We ran HSE on a substitutional Fe impurity at the Si site in a-O-Hf-Si (16.7 at.% Hf and 16.7 at.% Si, balance O) (average over sites) (remark: this method missed its lab check; a learned potential made the glass) and found that its +1 → 0 charge transition level above the valence band top, atoms fixed in the relaxed structure of charge state +1 is 2.68 eV, its vertical CTL (+1 → 0) depth from the CBM is 3.26 eV, its 0 → -1 charge transition level above the valence band top, atoms fixed in the relaxed structure of charge state 0 is 3.09 eV, its vertical CTL (0 → -1) depth from the CBM is 2.85 eV, its -1 → 0 charge transition level above the valence band top, atoms fixed in the relaxed structure of charge state -1 is 0.28 eV and its vertical CTL (-1 → 0) depth from the CBM is 5.67 eV.
When a substitutional Nb impurity at the Al site in a-Al-N (50 at.% N, balance Al) (average over sites) is calculated with HSE (remark: this method failed its lab check in oxides; a learned potential made the glass), the effective electron–electron correlation energy U (charge state +1) is 0.89 eV and the effective electron–electron correlation energy U (charge state 0) is 0.86 eV.
When a substitutional Mo impurity at the Sn site in a-O-Sn (33.3 at.% Sn, balance O) is calculated with HSE (remark: this method failed its lab check; a learned potential made the glass), the σ of ε(+2/+1) − E<sub>VBM</sub> over sites is 0.30 eV.
We ran r²SCAN+rVV10 on a-Nb<sub>0.35</sub>Ti<sub>0.35</sub>Zr<sub>0.3</sub>O<sub>2.17</sub> (remark: a learned potential made the glass) and found that its constant-volume specific heat (harmonic approximation, 500 K) is 0.627 J g⁻¹ K⁻¹ and its constant-volume specific heat (harmonic approximation, 600 K) is 0.650 J g⁻¹ K⁻¹.